Simulation summary

We ran DFT-HSE06 on ZnRuAs (No. 129) and found that its bulk modulus is 146 GPa.

When ZnInAlSe$_{4}$ (No. 82) is calculated with DFT-PBEsol, the bulk modulus is 37 GPa.

When ordered In$_{0.4}$Al$_{0.6}$P (No. 44) is calculated with DFT-PBEsol, the bulk modulus is 79 GPa.

We ran PET-OMat-S (machine-learned potential) on In$_{7}$P$_{4}$As$_{2}$Sb (No. 160) and found that its bulk modulus is 50 GPa.

When CaLaCoNi (No. 38) is calculated with PET-OMat-S (machine-learned potential), the bulk modulus is 41 GPa.

We ran DFT-r2SCAN on La2Pd2PAsO2 (P4mm) and found that its bulk modulus is 94 GPa.

We ran DFT-PBEsol on Ca4SnAs7 (Cm) and found that its bulk modulus is 49 GPa.

When Ca$_{4}$La$_{4}$IrRu (No. 139) is calculated with PET-OMAD-S (machine-learned potential), the bulk modulus is 39 GPa.

We ran DFT-PBEsol on SrLa$_{2}$YRu (No. 123) and found that its bulk modulus is 43 GPa.

When ordered Cs$_{0.5}$Rb$_{0.5}$HI$_{2}$ (No. 97) is calculated with WC, the bulk modulus is 9 GPa.

When KCdSbBrCl5 (P1) is calculated with PET-OMAD-S (machine-learned potential), the bulk modulus is 14 GPa.

We ran PET-OMat-S (machine-learned potential) on Sr$_{5}$Mg (No. 123) and found that its bulk modulus is 13 GPa.